{"formula": "Si-I", "case": "C_Si-Cl_i, lowest-energy structure taken separately for each charge", "xc": "r²SCAN", "lowest principal value of the elastic dipole tensor for q = +1, EF = E_VBM (positive = expansive) [eV]": -10.2, "intermediate principal value of the elastic dipole tensor (positive = expansive) for charge state +1, Fermi level at the VBM [eV]": -9.0, "highest principal component of the elastic dipole tensor, P_max (charge state +1, Fermi level at the valence band maximum, positive for expansion of the host) [eV]": 12.8}
{"formula": "beta-Si3N4", "sg": "P6_3/m", "case": "P_Si-O_i, lowest-energy structure taken separately for each charge", "xc": "HSE06", "remark": "the pair may not be bound; not checked against measurements", "lowest principal value of the elastic dipole tensor for q = +1, EF = E_VBM (positive = expansive) [eV]": -1.3, "intermediate principal value of the elastic dipole tensor (positive = expansive) for charge state +1, Fermi level at the VBM [eV]": 1.8, "highest principal component of the elastic dipole tensor, P_max (charge state +1, Fermi level at the valence band maximum, positive for expansion of the host) [eV]": 16.6}
{"formula": "HfZrO4", "sg": "Pc", "case": "Mg_Hf-N_O, ordered alloy, lowest-energy configuration for each charge state", "xc": "DD-r2SCAN", "remark": "the supercell may bias an open shell's anisotropy; not checked against measurements", "lowest principal value of the elastic dipole tensor for q = +2, EF = E_VBM (positive = expansive) [eV]": -2.2, "intermediate principal value of the elastic dipole tensor (positive = expansive) for charge state +2, Fermi level at the VBM [eV]": 4.5, "highest principal component of the elastic dipole tensor, P_max (charge state +2, Fermi level at the valence band maximum, positive for expansion of the host) [eV]": 11.4}
{"formula": "wurtzite AlN", "sg": "P63mc", "case": "vacancy of Al next to interstitial H, in its lowest form at each charge", "xc": "HSE06", "remark": "not checked against measurements", "lowest principal value of the elastic dipole tensor for q = -2, EF = E_VBM (positive = expansive) [eV]": -7.1, "intermediate principal value of the elastic dipole tensor (positive = expansive) for charge state -2, Fermi level at the VBM [eV]": 13.4, "highest principal component of the elastic dipole tensor, P_max (charge state -2, Fermi level at the valence band maximum, positive for expansion of the host) [eV]": 14.7}